crystal & case & functional & remark & result \\
\hline
Ga vacancy near the interface of Al2O3 on GaN(0001) & 6.1 Å inside GaN from its Ga-polar (0001) interface with Al$_2$O$_3$ (interface 1), bonded to 4 N & HSE06 & one site in one model; the defect moves or rebonds away from this site; not converged with the cell's size; this method missed its lab check; includes rebonding & E$_T$,vert(+3→+2) − E$_V$(GaN) 2.50 eV; reorganization energy in the final charge state, q = +3 → +2 1.50 eV; E$_T$,vert(+2→+3) − E$_V$(GaN) 0.07 eV; reorganization energy in the final charge state, q = +2 → +3 0.93 eV; total mass-weighted displacement, +3/+2 5.8 amu^½ Å \\
O vacancy near the SiO$_2$/polar-GaN interfaces & 1.8 Å into the amorphous SiO2 from interface 2, the N face, (000-1), of GaN against SiO2, at a site bonded to 1 Ga + 1 Si & HSE06 & one site in one model; a metastable level; the defect moves or rebonds away from this site; not converged with the cell's size; this method missed its lab check; includes rebonding & E$_T$,vert(+1→+2) − E$_V$(GaN) 1.16 eV; reorganization energy in the final charge state, q = +1 → +2 1.56 eV; total mass-weighted displacement, +2/+1 8.5 amu^½ Å \\
single nitrogen vacancy near the interface of fully strained Al$_{0.25}$Ga$_{0.75}$N on (0001)-oriented GaN & in GaN, 0.9 Å from interface 2 (GaN (000-1), N face, against Al$_{0.25}$Ga$_{0.75}$N), 1 Al + 3 Ga neighbours & HSE06 & one site in one model; a metastable level; this method missed its lab check; includes rebonding & E$_T$,vert(+3→+2) − E$_V$(GaN) 1.64 eV; reorganization energy in the final charge state, q = +3 → +2 1.01 eV; E$_T$,vert(+2→+3) − E$_V$(GaN) -0.33 eV; reorganization energy in the final charge state, q = +2 → +3 0.96 eV; total mass-weighted displacement, +3/+2 4.1 amu^½ Å \\
N vacancy near the Si$_3$N$_4$/polar-GaN interfaces & 3.3 Å inside GaN from its N-polar (000-1) interface with Si$_3$N$_4$ (interface 2), bonded to 4 Ga & HSE06 & one site in one model; a metastable level; this method missed its lab check & E$_T$,vert(+3→+2) − E$_V$(GaN) 1.65 eV; reorganization energy in the final charge state, q = +3 → +2 0.97 eV; total mass-weighted displacement, +3/+2 3.8 amu^½ Å \\